Calculated properties

amorphous InGaZnO4 of low density (5.24 g/cm³), O atom (bonded to 2 In and 1 Ga; 3.20 Å from the defect) at an O vacancy (charge +2; the missing O was bonded to 1 Ga and 2 Zn; nearest metals Zn at 1.9 Å, Zn at 2.0 Å, Ga at 2.2 Å, Zn at 3.3 Å and Ga at 3.5 Å) | r2SCAN (remark: such values missed their lab check; a learned potential made the glass) | ¹⁷O quadrupole coupling C_Q (eQV_zz/h) 5.20 MHz | electric field gradient asymmetry parameter 0.63